Computed values

Formula	Space group	System	Method	Computed largest spacing between adjacent energy levels near the Fermi level [eV]	Computed gap between the highest occupied and lowest unoccupied levels [eV]
KLaHf2O6	I-42m, No. 121	lanthanum-site scandium (Sc(La)), substitution level 1/4	DFT-HSE06	5.485	5.485